First-principles data

formula  space group  case  observed  theory  remark  result
gas-phase reaction GeH3(NMe2) → GeH4 + MeN=CH2  -  -  -  ωB97M-V//PBE0-D3(BJ)  not checked against measurements  ΔH_rxn at 298 K 87.8 kJ/mol; free energy change ΔG for the reaction at 298 K, 1 bar 46 kJ/mol; free energy change ΔG for the reaction at 500 K, 1 bar 17 kJ/mol; free energy change ΔG for the reaction at 700 K, 1 bar -11 kJ/mol
reaction CH* → C* + H* on Si-terminated PtSi(011) (axes b < a < c)  -  -  -  rev-vdW-DF2  this method missed its lab check; the surface itself rearranges  intrinsic activation energy of the surface step, from the adsorbed reactant 2.09 eV
the aqueous cleavage of the Si-Sn bond of SiF3-SnH3 (a cluster model of SiGeSn) by F⁻  -  3 further explicit waters, etchant at 1 mol/L, an alternative to the lowest path found, associative path  -  ωB97M-V/C-PCM//B3LYP-D4  this method missed its lab check; rough, as a constrained structure stands in for a saddle  Gibbs free energy barrier at 25 °C (largest rise from the reactants or any preceding minimum) 30.0 kJ/mol
a-InGaZnO4 model prepared by cooling at 3 K/ps  -  Ga atom (bonded to 5 O; 3.94 Å from the defect) at an O vacancy (charge 0; the missing O was bonded to 1 In, 1 Ga and 2 Zn; nearest metals Ga at 1.6 Å, Zn at 1.9 Å, Zn at 2.5 Å, In at 2.5 Å and Ga at 3.5 Å)  -  HSE06 on r2SCAN geometries  such values missed their lab check; a learned potential made the glass  ⁷¹Ga quadrupole coupling constant (C_Q) 19.3 MHz
C  Fd-3m  Ga on C's site, in its lowest form at each charge  -  r2SCAN meta-GGA  -  principal value of the isotropic elastic dipole tensor, P, for q = -1 and E_F = E_VBM (positive = expansive) 30.8 eV
the reaction MoOBr4* → MoBr4* + O* on Si-terminated tetragonal MoSi2(112)  -  -  -  harmonic transition-state theory on optB88-vdW//rev-vdW-DF2  the same calculation in rev-vdW-DF2 missed its lab check on barriers; a lower path, on which other bonds change too, may exist; only an estimate, as no saddle converged  lg(k_rev/s⁻¹) at 300 °C, site-normalised, unit coverages 7.4; log10 of the reactive sticking coefficient at 300 °C 0.0
calcium- and silicon-codoped wurtzite AlN, with 16.7% and 16.7% of cation sites occupied, respectively  -  stress-free, one quasi-random Al32Ca8Si8N48 cell  -  r2SCAN+rVV10  -  average volume per cation 22.24 Å3; c/a axial ratio 1.596; mean internal coordinate u 0.3833
Si32C16O48H32 supercell representing OSG (SiCOH) with one CH2 bridge per three oxygen bridges  -  reaction Si-O + H2O → Si-OH + H-O of one molecule with one Si-O bond, at one 1.63 Å bond picked for a low transition state, with the attacked Si bonded to 3 O and 1 C, and the leaving O to 2 Si at an angle of 138° to the bond  -  r2SCAN+rVV10  barely checked against measurements; the glass is a bond-switching model; probably about 0.2 eV too low, to judge by coupled cluster on molecules; the highest of 2 saddles  ΔE‡ (relative to the separated gas molecule and glass) 0.74 eV; E_act with respect to the molecule's most favorable state next to the bond 1.27 eV
B20 RuSi  -  B_i, in the growth that favours it most, with chemical potentials relative to the elements of -0.06 eV for B  -  r2SCAN with HSE06 band edges + a hydrogenic model with r2SCAN's band mass  an unsure finite-size correction; a lower state may be missing; not checked against measurements  defect formation energy at the valence band maximum (q = +2) 2.07 eV; defect formation energy at the valence band maximum (q = +1) 2.76 eV; defect formation energy at the valence band maximum (q = 0) 3.49 eV
CH3CH2C(ads) → CH3CHC(ads) + H(ads) on Al-terminated Al3Ti(110)  -  -  -  r2SCAN+rVV10//rev-vdW-DF2  not checked against measurements  reaction energy with each species adsorbed separately 0.28 eV
the gas-phase dissociative electron attachment e⁻ + AlCl(OSiMe3) → Al(OSiMe3) + Cl⁻  -  -  -  CCSD(T)//ωB97X-D3(BJ)  not checked against measurements  thermodynamic energy threshold E_thr at 0 K -0.58 eV
initially bare Al(100), after adsorbing 0.8 Cl per nm²  -  removal of one surface atom as Al(g), 1.27 nm² cell  -  rev-vdW-DF2//r2SCAN+rVV10  not checked against measurements; an upper bound  removal energy of the most easily removed site found, with surface species providing any ligands 3.48 eV
4H-SiC  P63mc  P on C's site, on the 2a site with 4 Si neighbours at a mean 1.89 Å  SiC (4H, P63mc): defect level below the conduction band 53 meV, or 0.053 eV (for P, donor, dopant activation energy, ion-implanted), defect level below the conduction band 53 meV (for P, donor, hexagonal site, electrical measurements)  r2SCAN with HSE06 band edges + a hydrogenic model with r2SCAN's band mass  the host's gap may be too narrow; this method missed its lab check  ε(1+/0) − E_v 3.09 eV; E_c − ε(1+/0) 0.05 eV
monoclinic HfO2  P21/c  C_Hf, charge -4, C relaxed off the site, like an interstitial beside a vacancy, no free-carrier scattering, 1e20 defects/cm³, axes a < b < c  -  r2SCAN + T-matrix and Boltzmann transport  this method missed its lab check on dopants that give free carriers; the defect's scattering is probably a little low; the host's anharmonic force constants fit less well than usual  κ_ph (∥ a, 300 K) 8.64 W/(m K); lattice thermal conductivity along the b axis at 300 K 9.23 W/(m K); κ_lat normal to the ab plane at 300 K 7.55 W/(m K)
Ca_i in amorphous Al2O3  -  charge +2, mean over cells  -  PBEsol on r2SCAN geometries  not checked against measurements; a learned potential made the glass; may be too low, as a lower state was found  diffusion barrier for 10 Å of travel starting at the global-minimum site 3.77 eV
bare W(110)  -  reaction Hf(NMe2)4 → C8H23HfN4* + H* (by C-H scission; Hf(NMe2)4 = tetrakis(dimethylamido)hafnium) at a full inhibitor layer of aniline (bound by aniline → C6H6N* + ½ H2; 2.0 per nm²), 1.48 nm² cell, gas at 10 Pa  -  transition-state theory on rev-vdW-DF2//r2SCAN+rVV10  not checked against measurements; its electronic state is in doubt; with estimated vibrations  Arrhenius parameter E_a for the rate constant from the adsorbed state at 250 °C 0.37 eV; lg(k/s⁻¹) for the reaction starting from the adsorbed state, 250 °C 4.9
O vacancy with added F near the interface of Al2O3 on GaN(0001)  -  0.8 Å into the amorphous Al2O3 from interface 1, the Ga face, (0001), of GaN against Al2O3  -  r2SCAN meta-GGA  one site in one model; a lower structure may be missing; not checked against measurements  binding energy relative to an isolated F atom (positive if bound) with the Fermi level at the valence band maximum of GaN 5.13 eV; E_bind(F) (isolated-atom reference, exothermic positive, E_F at midgap of GaN) 6.32 eV
a free-standing (110) film of 6 cation layers cut from α-PbO2-type (Pbcn) SnO2  -  indexed on a 4.7 × 5.7 × 5.2 Å cell, bare  -  r2SCAN+rVV10  not checked against measurements  cation interlayer distance d_1,2, counted from the surface and averaged over the two sides of the slab 3.627 angstrom; cation interlayer distance d_2,3, counted from the surface and averaged over the two sides of the slab 3.635 angstrom; cation interlayer distance d_3,4, counted from the surface and averaged over the two sides of the slab 3.643 angstrom
the reaction Al(CH3)2Cl* + IrF6* → Al(CH3)2ClF* + IrF5* on Al/Ir-terminated IrAl(110)  -  -  -  optB88-vdW//rev-vdW-DF2  this method puts whole depositions too far uphill; the surface itself rearranges  reaction energy with each species adsorbed separately -2.27 eV
180-degree domain wall lying in (010) in ferroelectric Pca21 Zr0.944Ti0.056O2  -  with the tetragonal pattern kept and the polar layers in register, one random arrangement of 216 sites  -  r2SCAN+rVV10  -  mean Zr bond length inside a domain 2.159 angstrom; mean Ti bond length inside a domain 2.084 angstrom; average bond length of Zr at the domain wall 2.207 angstrom
Al on Ru(0001) in pseudomorphic registry  -  -  -  RPBE  the same calculation in r2SCAN+rVV10 missed its lab check on wetting  film growth energy per atom for ML 1 with unstrained bulk metal as the reference (negative sign = wetting) -0.85 eV; energy change per atom on transferring metal from its unstrained bulk to monolayer 2 -0.17 eV; energy change per atom on transferring metal from its unstrained bulk to monolayer 3 0.15 eV; change in surface energy on adding the first monolayer, relative to the bulk metal -2.10 J/m2; energy released per atom on forming the first monolayer from free gas-phase atoms (positive if exothermic) 4.01 eV; E_buried − E_overlayer per film atom, for the first monolayer under the top substrate layer 0.06 eV
amorphous porous organosilicate (SiCOH) with a 2:3 molar ratio of methyl groups to silicon (Si27C18O45H54 structural model)  -  reaction Si-CH3 + HF → Si-F + CH4 of one molecule with one Si-CH3 bond, at one 1.84 Å bond picked for a low transition state, with the attacked Si bonded to O at 1.62, O at 1.62, O at 1.63 and C at 1.84 Å, and the leaving C to H at 1.09, H at 1.10, H at 1.10 and Si at 1.84 Å at angles of 110°, 111° and 111° to the bond  -  r2SCAN+rVV10  barely checked against measurements; the glass is a bond-switching model; probably about 0.2 eV too low, to judge by coupled cluster on molecules  ΔE‡ (relative to the separated gas molecule and glass) 1.25 eV; E_act with respect to the molecule's most favorable state next to the bond 1.72 eV
Pca2_1 Hf0.5Zr0.5O2 (101) slab in vacuum (8 cation layers)  -  polar axis c, Hf and Zr in alternate planes, with 1 × (O replaced by 2 F) on each face per 37 Å² cell  -  r2SCAN on r2SCAN+rVV10 geometries  not checked against measurements  bulk energy of the parent phase with respect to monoclinic P21/c bulk 54.6 meV per cation
α-cristobalite SiO2(101) with 4.9 single silanols per nm²  -  etch step (*O)3SiH + H2O(g) → (*O)3Si(OH) + H2(g) (H2O replacing H), 1.63 nm² cell  -  RPBE//r2SCAN+rVV10  not checked against measurements  energy of adsorption before reaction (negative = favourable) -0.39 eV; energy of the separated products relative to the separated reactants -0.80 eV; ΔE (separated reactants → adsorbed products) -0.77 eV; desorption energy E_des of the volatile product -0.03 eV